DFT results

Compound, Symmetry, Case, Functional, Result, experimental value
Tc6W42Si11, Pmm2, -, r²SCAN, energy of formation -0.1 eV/atom, -
perovskite IrSrO3(100) slab, -, -, RPBE, adsorption energy of O by RPBE 1.40 eV, -
LaCaSi2, Pmmn, -, r²SCAN, density 3.93 g/cm³; energy above competing phases 16 meV/atom; cohesive energy 4.55 eV/atom; states at Fermi level 0.50 per eV per atom, -
Sr2Mo6O3H2S5, P21/m, -, GGA-PBEsol, volume 18 Å³/atom, -
GaCa4Ge, P4/mmm, -, r²SCAN, net moment 0.2 μB/atom, -
Ca2Bi2O7, C2/c, -, G0W0@r²SCAN (with r²SCAN's spin-orbit coupling added), theoretical least direct gap by G0W0 with spin-orbit coupling 2.12 eV; theoretical excess of the least direct gap over the band gap by G0W0 with spin-orbit coupling 0.04 eV, -
Al15Co16B, C2/m, -, r²SCAN, net moment 0.0 μB/atom, -
wurtzite boron monophosphide, -, -, r²SCAN, theoretical band gap 1.2 eV, BP (F-43m): band gap 2.0 eV (298 K)
Bi3Ba, Pm-3m, -, r²SCAN+rVV10, density 9.49 g/cm³; energy above competing phases 48 meV/atom; cohesive energy 3.01 eV/atom; states at Fermi level 0.51 per eV per atom, -
CrSi11O25, P1, "neutral O vacancy, in the oxygen-rich limit", r²SCAN, defect formation energy 2.3 eV, -
TaNCl2, P63/m, -, r²SCAN+rVV10, energy of formation -1.4 eV/atom, -
Sn9Au8PtMg9, I-4m2, -, r²SCAN, shear modulus 32 GPa; Young's modulus 84 GPa, -
CrSc6O12, R-3, -, r²SCAN, volume 11 Å³/atom, -
Ge2SiO6, P42/mnm, -, r²SCAN, shear modulus 170 GPa; Young's modulus 423 GPa, -
Re2La2Ca2O9, P321, -, HSE, largest atomic moment 1.07 μB; magnetisation 0.00 T, -
TiScSb, P4/nmm, -, r²SCAN, volume 21 Å³/atom, -
Th2Ag3NaO6, C2/m, -, r²SCAN, energy of formation -2.2 eV/atom, -
Lu2Ba3O6, I4/mmm, -, r²SCAN, volume 18 Å³/atom, -
TaRh6In5, P4/mmm, -, r²SCAN, energy of formation -0.5 eV/atom, -
Th16CoNi14CuN32, I4/m, "neutral N vacancy, in the nitrogen-rich limit", r²SCAN, defect formation energy 0.4 eV, -
Sc6Li2Sb3Te6(001) slab, C2/m, -, r²SCAN, surface energy 0.2 J/m2, -
ZnSnP2, C2, -, r²SCAN, volume 23 Å³/atom, -
Ba3ZnSi2, P21/c, -, HSE, net moment 0.0 μB/atom, -
Hf5S8, R-3m, -, r²SCAN, net moment 0.0 μB/atom, -